PBEsol ΔSCF on r2SCAN+rVV10 geometries predicts that an O atom (in Cl3H2HfO3Si; bonded to H and Si; accepting an H bond from O, donating an H bond to O; one of 2 alike) of the adsorbed product of the step Si-O-H* + HfCl4 → Si-O-HfCl3* + HCl (earlier: SiCl4 binds at O-H and loses Cl as HCl, then H2O replaces the grafted group's Cl with OH, releasing HCl (three times)) on α-cristobalite SiO2(101) surface with 4.9 single silanol groups per nm² (surface concentration Γ = 0.61 nm⁻²) (remark: its lab check passed, but had no case like this; the product may have lower forms) has an EB(O 1s) (adsorbate-free surface E_vac = 0, calibrated to one experimental line) of 537.93 eV and an O 1s BE shift from the substrate signal of -0.02 eV.

transition-state theory on r2SCAN+rVV10 gives aniline adsorbed on β-Si3N4(0001) with 6.0 Si-H/nm² and 6.0 NH/nm² (A = 1.50 nm², P = 10 Pa) (remark: not checked against measurements) a log10 of the equilibrium site occupancy (fraction of sites) by the intact molecule at 250 °C, neglecting reactions of -7.5.

HSE06 predicts that a complex of nitrogen-site oxygen and fluorine in an interstitial position (O_N–F_i) in wurtzite gallium mononitride [P6_3mc] (charge +1, spin 1/2, about C1 symmetry, nucleus: Ga with 4 N at 1.89 to 1.95 Å, 1.89 Å from the atom with the most spin) (remark: this charge is never the stable one; the isotropic part lacks core polarization) has a principal value of A(⁶⁹Ga) closest to zero of -102 MHz, an intermediate-magnitude principal value of the ⁶⁹Ga hyperfine tensor of -107 MHz and a ⁶⁹Ga principal hyperfine coupling constant (largest in magnitude) of -109 MHz.

a collision-limit estimate on ωB97M-V//PBE0-D3(BJ) gives the gas-phase reaction PH2(NHMe) → PH2 + NHMe (remark: not checked against measurements) a common logarithm of an upper bound on the high-pressure-limit rate constant in s⁻¹ at 200 °C of -15.2, a common logarithm of an upper bound on the high-pressure-limit rate constant in s⁻¹ at 300 °C of -9.3 and a common logarithm of an upper bound on the high-pressure-limit rate constant in s⁻¹ at 400 °C of -5.2.

transition-state theory on HSE06-D3(BJ)//r2SCAN+rVV10 predicts that the reaction N (adatom) + As (top layer) → N (top layer) + As (adatom) (an adatom's exchange into the top layer) on clean (110) face of GaAs (1.35 nm² slab cell) (remark: not checked against measurements) has a log10[k(400 °C)/s⁻¹], starting from an intermediate of 1.6, a log10[k(550 °C)/s⁻¹], starting from an intermediate of 3.6 and a log10[k(700 °C)/s⁻¹], starting from an intermediate of 5.0.

transition-state theory on optB88-vdW//r2SCAN+rVV10 predicts that the reaction RuO4 → RuO3* + O* at a full inhibitor layer of hexanethiol (bound by HexSH → C6H13S* + ½ H2; 5.7 per nm²), less one molecule per cell, on bare Ru(0001) (1.57 nm² cell, gas at 10 Pa) (remark: not checked against measurements; an unconfirmed saddle; its electronic state is in doubt; with estimated vibrations) has a log10 of the forward rate constant from the adsorbed state (s⁻¹) at 250 °C of 12.1.

HSE06 on r2SCAN geometries predicts that an O atom (bonded to 5 Zn; 2.96 Å from the defect) at interstitial H (charge +1; as a hydroxyl; nearest metals Zn at 2.4 Å, Zn at 2.5 Å, Zn at 2.5 Å, Zn at 2.6 Å and Zn at 2.7 Å) in amorphous indium-zinc oxide (1:5 In:Zn) (remark: such values missed their lab check; a learned potential made the glass; includes a lasting rearrangement of the glass) has a ¹⁷O NMR quadrupolar coupling parameter C_Q of -1.84 MHz.

r2SCAN+rVV10//rev-vdW-DF2 gives the reaction Ru(Me-amd)2(CO)2* + H* → Ru(Me-amd)(CO)2* + HMe-amd* on Ru/Si-terminated CsCl-type RuSi(110) (HMe-amd: N,N'-dimethylacetamidine, Me-amd: N,N'-dimethylacetamidinate) (remark: the same calculation in rev-vdW-DF2 missed its lab check; the saddle is only one stage's, and another may be higher; DFT didn't follow the whole path) a reaction barrier referenced to the separately adsorbed reactants of 0.46 eV.

r²SCAN predicts that the Σ67 (337)[1-10] symmetric tilt grain boundary in diamond-cubic Ge (remark: not checked against measurements) has an ideal work of cleavage of the bulk crystal on the GB planes of 2.41 J/m².

RPBE//rev-vdW-DF2 gives the reaction SiH2F2* → SiHF2* + H* on Si-terminated MnP-type RhSi(011) (axes b < a < c) (remark: the barrier may be too low, as DFT didn't follow the whole path) an activation energy (Ea) relative to the adsorbed reactant state of 0.03 eV and an apparent activation barrier, referenced to the gas-phase reactant of 0.09 eV.

r2SCAN+rVV10 with HSE06 band edges + a hydrogenic model with r2SCAN's band mass gives tin-site aluminum (AlSn) in alpha-tin(II) oxide [P4/nmm] (at the chemical-potential limit giving the lowest formation energy, Δμ(Al) = -4.02 eV, Δμ(Sn) = 0 eV (elemental references)) (remark: an unsure finite-size correction; not checked against measurements) a formation energy at the VBM for charge state 0 of 2.31 eV.

r2SCAN+rVV10 predicts that the reaction O-H* + Hf(NMe2)4 → O-Hf(NMe2)3* + HNMe2 (Hf(NMe2)4 = tetrakis(dimethylamido)hafnium) at a full inhibitor layer of acetic acid (bound by AcOH + OH* → C2H3O2* + H2O; 3.4 per nm²) on amorphous WO3 with 4.1 OH/nm² (model of the native oxide on W) (lateral cell area: 1.46 nm²) (remark: not checked against measurements; from a constrained structure, not a true saddle; may be too low, as electrons probably enter the slab's coarsely sampled conduction band; one patch of a glass that a learned potential made; the true top may be higher) has an apparent barrier (transition state vs. separated reactants) of -0.87 eV, a reaction barrier from the adsorbed state of 0.82 eV and an inhibitor-induced shift in transition-state energy (inhibited minus uninhibited surface, each at its best site) of 0.53 eV.

PBE0-D3(BJ)//ωB97X-D3(BJ) predicts that electron-impact dissociative attachment of HfCl3(NiPr2) gas forming HfCl2(NiPr2) and Cl⁻ (remark: not checked against measurements) has a 0 K thermochemical limit for the reaction of 1.81 eV.

B2GP-PLYP-D3(BJ)//ωB97X-D3(BJ) predicts that dissociative electron ionisation of an isolated Bi(NH2)3 molecule into Bi(NH2)2⁺, neutral NH2 and 2 outgoing electrons (remark: not checked against measurements) has a 0 K thermochemical limit for the reaction of 8.98 eV.

PBEsol ΔSCF on r2SCAN+rVV10 geometries gives an O atom (in C2H6HfO2; bonded to C and Hf) of the adsorbed product of the step O-H* + O-Hf(OMe)3* → (O)2Hf(OMe)2* + MeOH (earlier: Hf(OMe)4 monomer binds at O-H and loses OMe as MeOH) on hydroxylated monoclinic HfO2(-111), with 2.3 terminal OH and 2.3 bridging OH per nm² (coverage 0.76 per nm²) (remark: not checked against measurements; the product may have lower forms) an O 1s core-electron binding energy shift (ΔCEBE) relative to O bonded to both C and Hf in gas-phase tetramethoxyhafnium of -0.24 eV.

r2SCAN+rVV10 predicts that SiH2(NMe2)2 adsorbed on bare C54-TiSi2(001) (coverage 0.64 per nm², intact) (remark: not checked against measurements; the thin slab distorts; the surface is metastable, as it has a lower form) has an adsorption energy, defined as E(adsorbate/surface) − E(surface) − E(free adsorbate) of -2.03 eV.

GGA-PBEsol predicts that Cu_Ta at the 1/2⟨111⟩ screw dislocation in Ta (elemental tantalum) [Im-3m] (b = 1/2⟨111⟩, line direction ⟨111⟩, defect spacing of 8.5 Å along the line) (remark: the same calculation in r2SCAN missed its lab check) has a binding energy to the dislocation (positive = attractive) of 0.25 eV.

GGA-PBEsol gives TaFeP [Pnma] (r2SCAN structure, axes b < a < c) a ballistic conductance per unit area across the (001) plane of 0.183 ×10¹⁵ S/m², a ballistic conductance per unit area across the (100) plane of 0.179 ×10¹⁵ S/m², a ballistic conductance per unit area across the (010) plane of 0.223 ×10¹⁵ S/m², a ballistic conductance per unit area across the (110) plane of 0.209 ×10¹⁵ S/m², a ballistic conductance per unit area across the (101) plane of 0.183 ×10¹⁵ S/m² and a ballistic conductance per unit area across the (011) plane of 0.219 ×10¹⁵ S/m².

RPBE predicts that the Σ9 (5 5 11)/(1 1 13)[1-10] asymmetric tilt grain boundary in fcc Ir (remark: the same calculation in r2SCAN missed its lab check) has a grain boundary energy of 1.305 J/m².

ωB97M-V/SMD//B3LYP-D4 predicts that Ge–Si bond oxidation by peracetic acid in water (Ge(OH)3–SiH3 cluster model of SiGe) (microsolvated by 3 additional H2O, c(etchant) = 1 mol/L, oxidation in multiple steps) (remark: this method missed its lab check; in ωB97M-V/SMD it lies below a neighboring minimum, so is no barrier from that side) has a Gibbs free energy of TS3 (Ge-Si bond cleavage) relative to the separated reactants at 25 °C of 69.5 kJ/mol.

HSE06 ΔSCF on r2SCAN geometries predicts that silicon-site yttrium (YSi) in zinc-blende Si0.5Ge0.5 (an ordered alloy, charge +1, atom: Ge with 4 Si at 2.39 to 2.43 Å, 3.8 Å from the defect) (remark: such values missed their lab check; one k-point can split like atoms by about 0.3 eV) has a Ge 2p core-level binding energy shift from the defect-free crystal of 0.48 eV.

r2SCAN+rVV10//rev-vdW-DF2 predicts that SiI2 adspecies on the Si termination of Mo3Si(110) (remark: the same calculation in rev-vdW-DF2 missed its lab check; some starts fell apart, so it may be short-lived) has an energy of adsorption (negative = exothermic) of -3.07 eV and an E_f [HI(g)/SiH4(g)/H2(g) reference] of -2.89 eV.

r²SCAN predicts that La on Hf's site in a stack of monoclinic HfO2(001) between TaC(001) electrodes (8.4 Å from the electrode's outer plane at interface 1, in the monoclinic HfO2, at a site bonded to 7 O, 7.5×10¹³ per cm²) (remark: one site in one model) has a formal charge state of the defect at the electrode's EF of -1 e, a defect-induced gain in Bader electrons of the electrode of -0.35, an atoms-in-molecules (AIM) net charge on the lanthanum atom of 2.15 e and a La–O bond length, the shortest bond of the La atom of 2.23 Å.

r2SCAN+rVV10 gives the reaction AlCl3(g) + H* → AlCl2* + HCl(g) (exchange with a surface group; the molecule's Cl atom bonds to the surface group's H atom, and the rest of the molecule stays on the surface) at a surface N adatom on AlN (0001) growth surface, 2×2, with N adatoms and H surface coverage (1.00 nm² slab cell) (remark: not checked against measurements) an adsorption energy prior to reaction, negative for binding of -2.00 eV and a reaction energy with both reactants and products at infinite separation of 0.08 eV.